First-principles data

When HfZrTiPd$_{2}$Ni$_{2}$As$_{4}$ [No. 6] is calculated with GGA-PBEsol, the mixing enthalpy with respect to Pm Zr$_{2}$TiPd$_{2}$Ni$_{2}$As$_{4}$ and Pm Hf$_{2}$TiPd$_{2}$Ni$_{2}$As$_{4}$ is 0.652 meV per atom.